First-principles data

Q: What does r²SCAN give for an O atom (bonded to 1 In and 2 Ga; 3.71 Å from the defect) at interstitial H (charge +1; as a hydroxyl; nearest metals Zn at 2.5 Å, In at 2.7 Å, Ga at 3.2 Å, Ga at 3.4 Å and Zn at 3.5 Å) in low-density non-crystalline InGaZnO4 (mass density 5.24 g/cm³) (remark: such values missed their lab check; a learned potential made the glass)?
A: The C_Q(¹⁷O) is 4.68 MHz and the asymmetry parameter η of the electric field gradient tensor is 0.35.